Simulation summary

According to hybrid DFT (HSE06), the point defect K_Al in tetragonal ordered In₀.₅Al₀.₅P (P4̄m2) has a shortest K–P separation, defect charge +1 of 2.96 angstrom, a K off-site displacement, q = +1 of 0.65 angstrom, a shortest K–P separation, defect charge 0 of 2.87 angstrom, a K off-site displacement, q = 0 of 0.75 angstrom, a shortest K–P separation, defect charge -1 of 2.82 angstrom and a K off-site displacement, q = -1 of 0.60 angstrom.